Compound & Space group & System & Functional & Remark & Result \\
\hline
LuIn₈As₉ & Cm, monoclinic & pair in the middle configuration & rev-vdW-DF2 & - & calculated ε(lowest unoccupied) − ε(highest occupied) 0.061 eV \\
TaWMo₄RuIr & Pmm2, orthorhombic & - & HSE06 & - & calculated electronic band gap 0.0 eV \\
CaRh₂GeP & I4mm, tetragonal & neutral Ca vacancy defect, 25-atom cell, chemical potentials of the pure elements & MACE-MPA-0 (machine-learned potential) & - & defect formation energy 2.9 eV \\
thortveitite-type erbium pyrosilicate & - & (110) surface plane, 5.3 Å thick film & HSE06 & - & largest single-site spin moment (m_max) 2.953 Bohr magnetons \\
gallium(I) chloride & C2/m, monoclinic & two-dimensional structure, 1L & HSE06+D3 & - & conduction-band effective mass 0.12 m_0 \\
BaZn₂AsSb & P4/nmm, tetragonal & (100) surface plane, 9.7 Å thick film & PBEsol & doubtful & mean density of states in a window of roughly ±0.2 eV centred on EF 0.381 states/eV per atom \\
enargite-type Cu₃SbS₄ & - & As substituting for S (site 2 of 3), substitution level 1/16 & r²SCAN & - & mean density of states in a window of roughly ±0.4 eV centred on EF 0.292 states/eV per atom \\
LiLa₂FeO₆ & R3̄, rhombohedral & vanadium substituting for Li, substitution level 1/4 & r²SCAN & not the ground state & total spin magnetic moment of the cell 14 Bohr magnetons; largest single-site spin moment (m_max) 3.148 Bohr magnetons \\
Ba₃CaAg₄Se₂Te₂F₄ & I4mm, tetragonal & - & SevenNet-l3i5 (machine-learned potential) & - & Hill shear modulus 14.64 GPa; Hill-averaged Young's modulus 39.37 GPa; ω_max(Γ) of the simulation cell 296.5 cm⁻¹; formation energy referenced to the P4mm phases of Ba₂Ag₂SeTeF₂ and Ca₂Ag₂SeTeF₂ 9.615 meV atom⁻¹; ν_VRH 0.344; polycrystalline longitudinal sound velocity 3.202 km/s \\
NbW₃Ni₄Ge₄ & Pm, monoclinic & - & r²SCAN & - & density 11.92 g/cc; average nearest-neighbor distance 2.425 Å; lattice parameter a 6.247 Å; length of lattice vector b 3.628 Å; unit-cell edge length c 7.194 Å; ∠(a, c) of the conventional cell 90.93 degrees \\
Cd2HgZnS4 & P1 & neutral Cd vacancy (site 2 of 2), 32-atom cell, from the pure elements & HSE06 & doubtful: it includes the strain energy of another functional's geometry & defect formation energy 5.1 eV \\
SrAuP & Pmmm & Te substituting for P, 25% Te & PBEsol & - & mean density of states in a window of roughly ±0.4 eV centred on EF 0.308 states/eV per atom \\
InSbSTe₂ & Pm, monoclinic & two-dimensional structure, 1L & LDA & doubtful: it includes the strain energy of another functional's geometry & ΔHf -0.2 eV/atom \\
InGa3N4 & Pmm2 & O substituting for N (next to 2 Ga and 2 In), 1 in 16 & r²SCAN+D4 & doubtful & substitutional energy -1.5 eV \\
Ir₃Sn₄ & - & (101̄1) surface slab, about 7 Å thick, with silicon in place of the outermost tin & PBEsol & - & WF 5.0 eV \\
Zr₃O & P6₃22, hexagonal & Cr substituting for Zr, substitution level 1/18 & r²SCAN+rVV10 & - & mean density of states in a window of roughly ±0.4 eV centred on EF 0.632 states/eV per atom; spin polarization near EF 5.07 %; total spin magnetic moment of the cell 2.786 Bohr magnetons; largest single-site spin moment (m_max) 3.424 Bohr magnetons \\
VRh3 & Pm-3m & Na substituting for V, 1 in 8 & PBEsol & - & substitutional energy 2.9 eV \\
Co₄PtNiAl₂ & C2/m, monoclinic & Sn substituting for Al, substitution level 1/8 & r²SCAN & doubtful: it includes the strain energy of another functional's geometry & substitutional energy 1.6 eV \\
Sr₃Al₂Si₂ & Immm, orthorhombic & (010) surface plane, 11.9 Å thick film & PBEsol & - & calculated electronic band gap 0.0 eV \\
FrRhF₆ & R3̄, rhombohedral & - & r²SCAN & - & calculated electronic band gap 0.2 eV \\
Ti₅Ru₃ & - & (110) surface slab, about 9 Å thick, with manganese in place of the outermost ruthenium & HSE06 & - & calculated electronic band gap 0.0 eV \\
Sc₂TiNbGe₂ & P4̄m2, tetragonal & Ta substituting for Sc, substitution level 1/8 & PBEsol & - & mean density of states in a window of roughly ±0.4 eV centred on EF 0.742 states/eV per atom \\
Nb₄CrN₅ & I4/m, tetragonal & (100) surface plane, 10.3 Å thick film & PBEsol+DMFT & - & largest local d moment surviving at long times in the paramagnet 2.739 Bohr magnetons; largest equal-time local magnetic moment of any d shell 2.980 Bohr magnetons \\
SnGeO₃ & R3̄, rhombohedral & - & rVV10 & doubtful: differences from other cells or methods may come from unequal k-meshes, smearings or other settings & conduction-band effective mass 0.90 m_0 \\
CsO3Br & R3m & (11-20) surface, 9.7 Å film & MS1 & - & E_vac − E_VBM 6.6 eV \\
Si₃C & P6̄m2, hexagonal & (112̄0) surface plane, 8.5 Å thick film & r²SCAN & - & E_vac − E_VBM 4.9 eV \\
In5Ga2P3As4 & Cm & neutral In vacancy (site 2 of 5), 42-atom cell & r²SCAN & doubtful: the moment doesn't fit the electron count, so bands are partly filled on this k-mesh & total spin magnetic moment of the cell 0.777 Bohr magnetons; largest single-site spin moment (m_max) 0.249 Bohr magnetons \\
Ir₂Sn₃ & C2/c, monoclinic & - & BLYP & - & calculated electronic band gap 0.0 eV \\
KN2O2SF5 & P21/m & P substituting for O (2-fold site), 1 in 8 & rVV10 & - & total spin magnetic moment of the cell 1 Bohr magnetons; largest single-site spin moment (m_max) 0.255 Bohr magnetons \\
Hf2GeSb & P63/mmc & neutral Ge vacancy, 32-atom cell, from the pure elements & TM & doubtful: it includes the strain energy of another functional's geometry & defect formation energy 3.7 eV \\
CuGa₄AlO₈ & F4̄3m, cubic & neutral interstitial H, 28-atom simulation cell & HSEsol & doubtful: a missing or small moment may come from starting with too little spin, or none & mean density of states in a window of roughly ±0.4 eV centred on EF 0.081 states/eV per atom \\
Zn2SiO4 & I-42d & In substituting for Zn, 1 in 12 & r²SCAN+D4 & - & substitutional energy 1.9 eV \\